Computed values

ωB97M-V/C-PCM//B3LYP-D4 run on the aqueous cleavage of the Si-Si bond of Si(SiH3)(OH)F-SiH3 (a cluster model of silicon) by F⁻, 3 further explicit waters, etchant at 1 mol/L, associative path (remark: this method missed its lab check; in ωB97M-V/SMD it lies below a neighboring minimum, so is no barrier from that side) finished: Gibbs free energy of the first transition state (Si-F bond formation) relative to the separated reactants at 25 °C = 9.3 kJ/mol
r²SCAN-D4/SMD//B3LYP-D4 run on Ge–Si bond cleavage in GeH(GeH3)2-SiH3 (a cluster model of SiGe) by F⁻ in aqueous solution, 3 extra explicit H2O, [etchant] = 1 M, direct route, no adduct (remark: this method missed its lab check; no saddle was found, so a constrained structure stands in for it) finished: Gibbs free energy of the first transition state (Ge-F bond formation and Ge-Si bond cleavage) relative to the separated reactants at 25 °C = 176.2 kJ/mol, free energy of the second transition state (formation of the Ge–O bond) relative to the isolated reactants at 25 °C = 180.3 kJ/mol
ωB97M-V/SMD//B3LYP-D4 run on the aqueous cleavage of the Si-Br bond of Si(SiH3)3-Br (a cluster model of silicon after a halogen's etch) by water (helped by HF), 3 further explicit waters, etchant at 1 mol/L, associative path (remark: this method missed its lab check; no saddle was found, so a constrained structure stands in for it) finished: Gibbs free energy of the first transition state (Si-O bond formation) relative to the separated reactants at 25 °C = 38.6 kJ/mol
PBE0-D3(BJ)/SMD//B3LYP-D4 run on aqueous cleavage of the Si-O bond of Si(OSi(OH)3)2(OH)-OSi(OH)3 (a cluster model of SiO2) by water, 3 additional explicit water molecules, pure water, associative mechanism (remark: this method missed its lab check; in ωB97M-V/SMD it lies below a neighboring minimum, so is no barrier from that side) finished: ΔG_TS1 referenced to the separate reactants (Si–O bond making and H transfer, T = 25 °C) = 67.2 kJ/mol
ωB97M-V/C-PCM//B3LYP-D4 run on aqueous cleavage of the Si-O bond of SiF2-O in the ring SiF2O(SiH2O) (a cluster model of strained SiO2) by water, 3 additional explicit water molecules, pure water, associative mechanism (remark: this method missed its lab check; no saddle was found, so a constrained structure stands in for it; in ωB97M-V/SMD it lies below a neighboring minimum, so is no barrier from that side) finished: Gibbs free energy of the first transition state (Si-O bond formation) relative to the separated reactants at 25 °C = 25.9 kJ/mol
LC-ωPBE-D3(BJ)/SMD//B3LYP-D4 run on Si–Ge bond cleavage in SiF3-GeH3 (a cluster model of SiGe) by F⁻ in aqueous solution, extra explicit waters: 3, etchant: 1 M, mechanism: associative (remark: this method missed its lab check; no saddle was found, so a constrained structure stands in for it; in ωB97M-V/SMD it lies below a neighboring minimum, so is no barrier from that side) finished: Gibbs free energy of the first transition state (Si-F bond formation) relative to the separated reactants at 25 °C = 33.7 kJ/mol
LC-ωPBE-D3(BJ)/SMD//B3LYP-D4 run on aqueous reaction GeH3-OH + HF2⁻ (Ge–O bond scission), extra explicit waters: 3, etchant: 1 M, mechanism: associative (remark: this method missed its lab check; no saddle was found, so a constrained structure stands in for it) finished: ΔG_TS1 referenced to the separate reactants (Ge–F bond making and H transfer, T = 25 °C) = 56.3 kJ/mol, Gibbs free energy change ΔG on going from the separated reactants to the second TS (Ge–O scission) at 25 °C = 31.4 kJ/mol
r²SCAN-D4/SMD//B3LYP-D4 run on acid-mediated hydrolysis of the silicon–chlorine bond by aqueous H3O⁺ on a halogen-etched silicon surface modeled as a SiH2(SiH3)–Cl cluster, extra explicit waters: 3, etchant: 1 M, mechanism: associative (remark: this method missed its lab check; no saddle was found, so a constrained structure stands in for it; probably too high, as the hydronium must stay beside the bond) finished: Gibbs free energy of the first transition state (Si-O bond formation) relative to the separated reactants at 25 °C = 54.4 kJ/mol
ωB97M-V/SMD//B3LYP-D4 run on Si–Ge bond oxidation by peracetic acid in water (SiH2(OH)–Ge(GeH3)3 cluster model of SiGe), 3 additional explicit water molecules, 1 M etchant, stepwise oxidation (remark: this method missed its lab check; in ωB97M-V/SMD it lies below a neighboring minimum, so is no barrier from that side) finished: ΔG_TS1 referenced to the separate reactants (Si–O bond making and H transfer, T = 25 °C) = 62.9 kJ/mol, G_rel of the 2nd TS (2 H transfers, T = 25 °C, zero at isolated reactants) = 57.8 kJ/mol
PBE0-D3(BJ)/SMD//B3LYP-D4 run on Hf-O bond breaking by HF2⁻(aq) in HfO2 modeled as a Hf(OH)3-OHf(OH)3 cluster, no further explicit waters, etchant at 1 mol/L, a path on which the metal first binds the new group (remark: this method missed its lab check; in ωB97M-V/SMD it lies below a neighboring minimum, so is no barrier from that side; includes the metal's uptake of water; the metal may hold too few waters; with so few waters the separated reactants lie too high, so the etchant seems too reactive; forms with a further bridge, which can be much lower, were left out) finished: ΔG_TS1 referenced to the separate reactants (Hf–F bond making and H transfer, T = 25 °C) = 5.1 kJ/mol
ωB97M-V/C-PCM//B3LYP-D4 run on Si-Ge bond breaking by HF(aq) in SiGe modeled as a SiH(SiH3)2-GeH3 cluster, extra explicit waters: 3, etchant: 1 M, mechanism: associative (remark: this method missed its lab check; in ωB97M-V/SMD it lies below a neighboring minimum, so is no barrier from that side) finished: relative Gibbs free energy of TS1 (Si-F bond forming and 2 H transfers, 25 °C, separated reactants set to zero) = 87.5 kJ/mol, free energy of the third activated complex (H transfer) relative to the sum of the individual reactant free energies at 25 °C = 104.2 kJ/mol
PBE0-D3(BJ)/SMD//B3LYP-D4 run on Ge-Sn bond breaking by HF2⁻(aq) in GeSn modeled as a GeH2(OH)-SnH3 cluster, 3 extra explicit H2O, [etchant] = 1 M, direct route, no adduct (remark: this method missed its lab check; no saddle was found, so a constrained structure stands in for it) finished: Gibbs free energy of the first transition state (Ge-F bond formation and Ge-Sn bond cleavage) relative to the separated reactants at 25 °C = 104.3 kJ/mol
ωB97M-V/SMD//B3LYP-D4 run on the aqueous oxidation of the Si-Si bond of Si(OSiH3)2(SiH3)-SiH3 (a cluster model of silicon under its native oxide) by HO2⁻, 3 further explicit waters, etchant at 1 mol/L, multistep oxidation (remark: this method missed its lab check; no saddle was found, so a constrained structure stands in for it) finished: Gibbs free energy of the first transition state (Si-O bond formation) relative to the separated reactants at 25 °C = 23.5 kJ/mol
LC-ωPBE-D3(BJ)/SMD//B3LYP-D4 run on oxidation reaction between aqueous ethaneperoxoic acid and the germanium-silicon bond of Ge(OSiH3)3-SiH3 (cluster representation of SiGe with its native oxide on top), 3 additional explicit water molecules, 1 M etchant, stepwise oxidation (remark: this method missed its lab check; no saddle was found, so a constrained structure stands in for it) finished: Gibbs free energy of the first transition state (Si-O bond formation) relative to the separated reactants at 25 °C = 32.8 kJ/mol
ωB97M-V/C-PCM//B3LYP-D4 run on Si-Si oxidation by H2O2(aq) at SiHF-Si (edge of H-passivated Si10 cage, Si(100) cluster model), 3 additional explicit water molecules, 1 M etchant, stepwise oxidation (remark: this method missed its lab check; in ωB97M-V/SMD it lies below a neighboring minimum, so is no barrier from that side) finished: ΔG_TS1 referenced to the separate reactants (Si–O bond making and H transfer, T = 25 °C) = 45.1 kJ/mol
r²SCAN-D4/SMD//B3LYP-D4 run on aqueous cleavage of the Ge-O bond of Ge(OH)3-OSiH3 (a cluster model of SiGe's oxide) by acetic acid, extra explicit waters: 3, etchant: 1 M, mechanism: associative (remark: this method missed its lab check; in ωB97M-V/SMD it lies below a neighboring minimum, so is no barrier from that side) finished: ΔG_TS1 referenced to the separate reactants (Ge–O bond making and H transfer, T = 25 °C) = 23.6 kJ/mol